First-principles data

hexagonal silicon(IV) oxide (P6_322, No. 182) (under 8 GPa pressure) was studied in PBEsol+D3(BJ), where its frequency of the lowest Γ-point optical mode (negative values denote imaginary frequencies) equals -118.7 1/cm.